When MgZnS2 (Cm) (at a temperature of 600 K) is calculated with DFT (r2SCAN), the intragrain lattice thermal conductivity along a for a grain size of 100 nm is 3.5 W/(m·K), the b-axis κ_ph within one 100 nm crystallite is 4.7 W/(m·K) and the lattice thermal conductivity κ_L of an individual 100 nm crystallite along the c axis is 3.2 W/(m·K).
We ran r²SCAN+rVV10 on chromium germanium telluride (R-3) (at a temperature of 600 K) and found that its intragrain lattice thermal conductivity along a for a grain size of 100 nm is 3.6 W/(m·K), its b-axis κ_ph within one 100 nm crystallite is 3.6 W/(m·K) and its lattice thermal conductivity κ_L of an individual 100 nm crystallite along the c axis is 0.47 W/(m·K).
We ran r²SCAN+U on Mn2Fe(PO4)3 (C2/c) (at a temperature of 300 K) and found that its intragrain lattice thermal conductivity along a for a grain size of 100 nm is 1.5 W/(m·K), its b-axis κ_ph within one 100 nm crystallite is 1.7 W/(m·K) and its lattice thermal conductivity κ_L of an individual 100 nm crystallite along the c axis is 1.1 W/(m·K).
We ran DFT (r2SCAN) on Hf5Si4 (P41212) (at a temperature of 600 K) (remark: metallic, and in good metals electrons carry most of the heat; the lattice part leaves out scattering by electrons, so may be too high) and found that its intragrain lattice thermal conductivity along a for a grain size of 100 nm is 2.8 W/(m·K), its b-axis κ_ph within one 100 nm crystallite is 2.8 W/(m·K) and its lattice thermal conductivity κ_L of an individual 100 nm crystallite along the c axis is 2.4 W/(m·K).
When HgZnS2 (Cm) (at a temperature of 300 K) is calculated with DFT (r2SCAN), the intragrain lattice thermal conductivity along a for a grain size of 100 nm is 0.77 W/(m·K), the b-axis κ_ph within one 100 nm crystallite is 1.6 W/(m·K) and the lattice thermal conductivity κ_L of an individual 100 nm crystallite along the c axis is 0.67 W/(m·K).
We ran r²SCAN+rVV10 on BaCaMgSb2 (Cmc21) (at a temperature of 300 K) and found that its intragrain lattice thermal conductivity along a for a grain size of 100 nm is 2.0 W/(m·K), its b-axis κ_ph within one 100 nm crystallite is 1.4 W/(m·K) and its lattice thermal conductivity κ_L of an individual 100 nm crystallite along the c axis is 1.2 W/(m·K).
We ran DFT (r2SCAN) on RbNdP4O12 (C2/c) (at 300 K) and found that its intragrain lattice thermal conductivity along a for a grain size of 100 nm is 1.2 W/(m·K), its b-axis κ_ph within one 100 nm crystallite is 1.1 W/(m·K) and its lattice thermal conductivity κ_L of an individual 100 nm crystallite along the c axis is 1.0 W/(m·K).
We ran DFT (r2SCAN) on aluminum hydride (Pnnm) (at a temperature of 300 K) and found that its intragrain lattice thermal conductivity along a for a grain size of 100 nm is 4.8 W/(m·K), its b-axis κ_ph within one 100 nm crystallite is 7.3 W/(m·K) and its lattice thermal conductivity κ_L of an individual 100 nm crystallite along the c axis is 14 W/(m·K).
When NaYO2 (C2/c) (at 600 K) is calculated with DFT (r2SCAN), the intragrain lattice thermal conductivity along a for a grain size of 100 nm is 2.2 W/(m·K), the b-axis κ_ph within one 100 nm crystallite is 2.3 W/(m·K) and the lattice thermal conductivity κ_L of an individual 100 nm crystallite along the c axis is 2.5 W/(m·K).
When AgMnCrS4 (Imma) (at 300 K) is calculated with DFT (r2SCAN) (remark: metallic, and in good metals electrons carry most of the heat; the lattice part leaves out scattering by electrons, so may be too high), the intragrain lattice thermal conductivity along a for a grain size of 100 nm is 3.3 W/(m·K), the b-axis κ_ph within one 100 nm crystallite is 3.8 W/(m·K) and the lattice thermal conductivity κ_L of an individual 100 nm crystallite along the c axis is 3.5 W/(m·K).
When KTbS2 (R-3m) (at a temperature of 600 K) is calculated with r²SCAN+rVV10, the intragrain lattice thermal conductivity along a for a grain size of 100 nm is 2.4 W/(m·K), the b-axis κ_ph within one 100 nm crystallite is 2.4 W/(m·K) and the lattice thermal conductivity κ_L of an individual 100 nm crystallite along the c axis is 0.97 W/(m·K).
When NiCrO(PO4) (C2/c) (at a temperature of 600 K) is calculated with r²SCAN+U, the intragrain lattice thermal conductivity along a for a grain size of 100 nm is 5.7 W/(m·K), the b-axis κ_ph within one 100 nm crystallite is 5.3 W/(m·K) and the lattice thermal conductivity κ_L of an individual 100 nm crystallite along the c axis is 4.1 W/(m·K).
We ran r²SCAN+U+rVV10 on γ-iron oxyhydroxide (Cmc21) (at a temperature of 600 K) and found that its intragrain lattice thermal conductivity along a for a grain size of 100 nm is 7.8 W/(m·K), its b-axis κ_ph within one 100 nm crystallite is 2.1 W/(m·K) and its lattice thermal conductivity κ_L of an individual 100 nm crystallite along the c axis is 8.0 W/(m·K).
When Bi2MnRuO8 (Cmmm) (at a temperature of 300 K) is calculated with r²SCAN+U (remark: metallic, and in good metals electrons carry most of the heat; the lattice part leaves out scattering by electrons, so may be too high), the intragrain lattice thermal conductivity along a for a grain size of 100 nm is 5.7 W/(m·K), the b-axis κ_ph within one 100 nm crystallite is 4.8 W/(m·K) and the lattice thermal conductivity κ_L of an individual 100 nm crystallite along the c axis is 6.2 W/(m·K).
When MnHfO4 (P2/c) (at a temperature of 300 K) is calculated with r²SCAN+U, the intragrain lattice thermal conductivity along a for a grain size of 100 nm is 4.0 W/(m·K), the b-axis κ_ph within one 100 nm crystallite is 2.5 W/(m·K) and the lattice thermal conductivity κ_L of an individual 100 nm crystallite along the c axis is 4.1 W/(m·K).
We ran DFT (r2SCAN) on CsGdP4O12 (P21/c) (at a temperature of 300 K) and found that its intragrain lattice thermal conductivity along a for a grain size of 100 nm is 0.91 W/(m·K), its b-axis κ_ph within one 100 nm crystallite is 1.0 W/(m·K) and its lattice thermal conductivity κ_L of an individual 100 nm crystallite along the c axis is 1.3 W/(m·K).
When Gd3ScO6 (Cmc21) (at a temperature of 600 K) is calculated with DFT (r2SCAN), the intragrain lattice thermal conductivity along a for a grain size of 100 nm is 1.7 W/(m·K), the b-axis κ_ph within one 100 nm crystallite is 1.5 W/(m·K) and the lattice thermal conductivity κ_L of an individual 100 nm crystallite along the c axis is 2.1 W/(m·K).
When SrWN3 (P1) (at a temperature of 600 K) is calculated with DFT (r2SCAN), the intragrain lattice thermal conductivity along a for a grain size of 100 nm is 3.7 W/(m·K), the b-axis κ_ph within one 100 nm crystallite is 2.1 W/(m·K) and the lattice thermal conductivity κ_L of an individual 100 nm crystallite along the c axis is 2.0 W/(m·K).
We ran DFT (r2SCAN) on beta-zinc tetraborate (at a temperature of 600 K) and found that its intragrain lattice thermal conductivity along a for a grain size of 100 nm is 7.2 W/(m·K), its b-axis κ_ph within one 100 nm crystallite is 7.1 W/(m·K) and its lattice thermal conductivity κ_L of an individual 100 nm crystallite along the c axis is 8.5 W/(m·K).
When RbFeS2 (C2/c) (at a temperature of 300 K) is calculated with r²SCAN+rVV10, the intragrain lattice thermal conductivity along a for a grain size of 100 nm is 1.3 W/(m·K), the b-axis κ_ph within one 100 nm crystallite is 0.69 W/(m·K) and the lattice thermal conductivity κ_L of an individual 100 nm crystallite along the c axis is 3.7 W/(m·K).
We ran DFT (r2SCAN) on Ge3O4 (P42/mbc) (at a temperature of 300 K) and found that its intragrain lattice thermal conductivity along a for a grain size of 100 nm is 3.9 W/(m·K), its b-axis κ_ph within one 100 nm crystallite is 3.9 W/(m·K) and its lattice thermal conductivity κ_L of an individual 100 nm crystallite along the c axis is 8.2 W/(m·K).
We ran DFT (r2SCAN) on X1 phase yttrium orthosilicate (at a temperature of 600 K) and found that its intragrain lattice thermal conductivity along a for a grain size of 100 nm is 1.5 W/(m·K), its b-axis κ_ph within one 100 nm crystallite is 1.8 W/(m·K) and its lattice thermal conductivity κ_L of an individual 100 nm crystallite along the c axis is 1.8 W/(m·K).
We ran r²SCAN+U on Zn2V3O8 (P1) (at a temperature of 600 K) and found that its intragrain lattice thermal conductivity along a for a grain size of 100 nm is 3.4 W/(m·K), its b-axis κ_ph within one 100 nm crystallite is 2.5 W/(m·K) and its lattice thermal conductivity κ_L of an individual 100 nm crystallite along the c axis is 3.4 W/(m·K).
When Hf2Se3S (Pmn21) (at a temperature of 300 K) is calculated with r²SCAN+rVV10, the intragrain lattice thermal conductivity along a for a grain size of 100 nm is 6.1 W/(m·K), the b-axis κ_ph within one 100 nm crystallite is 5.3 W/(m·K) and the lattice thermal conductivity κ_L of an individual 100 nm crystallite along the c axis is 0.75 W/(m·K).
We ran DFT (r2SCAN) on lutetium niobate (P2/c) (at a temperature of 600 K) and found that its intragrain lattice thermal conductivity along a for a grain size of 100 nm is 2.6 W/(m·K), its b-axis κ_ph within one 100 nm crystallite is 2.3 W/(m·K) and its lattice thermal conductivity κ_L of an individual 100 nm crystallite along the c axis is 3.0 W/(m·K).
When LiInSi2O6 (C2/c) (at a temperature of 600 K) is calculated with DFT (r2SCAN), the intragrain lattice thermal conductivity along a for a grain size of 100 nm is 2.6 W/(m·K), the b-axis κ_ph within one 100 nm crystallite is 2.5 W/(m·K) and the lattice thermal conductivity κ_L of an individual 100 nm crystallite along the c axis is 5.0 W/(m·K).
We ran DFT (r2SCAN) on podlesnoite (BaCa2(CO3)2F2) (at a temperature of 600 K) and found that its intragrain lattice thermal conductivity along a for a grain size of 100 nm is 1.2 W/(m·K), its b-axis κ_ph within one 100 nm crystallite is 1.1 W/(m·K) and its lattice thermal conductivity κ_L of an individual 100 nm crystallite along the c axis is 1.3 W/(m·K).
We ran DFT (r2SCAN) on Y3Mg2TiS8 (R-3m) (at a temperature of 600 K) and found that its intragrain lattice thermal conductivity along a for a grain size of 100 nm is 2.3 W/(m·K), its b-axis κ_ph within one 100 nm crystallite is 2.3 W/(m·K) and its lattice thermal conductivity κ_L of an individual 100 nm crystallite along the c axis is 2.1 W/(m·K).
We ran r²SCAN+rVV10 on InAl4Sb5 (Imm2) (at a temperature of 600 K) and found that its intragrain lattice thermal conductivity along a for a grain size of 100 nm is 5.1 W/(m·K), its b-axis κ_ph within one 100 nm crystallite is 2.6 W/(m·K) and its lattice thermal conductivity κ_L of an individual 100 nm crystallite along the c axis is 3.4 W/(m·K).
When Na4IrO4 (I4/m) (at a temperature of 300 K) is calculated with DFT (r2SCAN), the intragrain lattice thermal conductivity along a for a grain size of 100 nm is 3.5 W/(m·K), the b-axis κ_ph within one 100 nm crystallite is 3.5 W/(m·K) and the lattice thermal conductivity κ_L of an individual 100 nm crystallite along the c axis is 3.3 W/(m·K).
We ran r²SCAN+U on CuMgCoF6 (C2/c) (at 600 K) and found that its intragrain lattice thermal conductivity along a for a grain size of 100 nm is 2.2 W/(m·K), its b-axis κ_ph within one 100 nm crystallite is 1.9 W/(m·K) and its lattice thermal conductivity κ_L of an individual 100 nm crystallite along the c axis is 1.6 W/(m·K).
When bismuth scandate (R3c) (at a temperature of 300 K) is calculated with DFT (r2SCAN), the intragrain lattice thermal conductivity along a for a grain size of 100 nm is 2.4 W/(m·K), the b-axis κ_ph within one 100 nm crystallite is 2.4 W/(m·K) and the lattice thermal conductivity κ_L of an individual 100 nm crystallite along the c axis is 2.3 W/(m·K).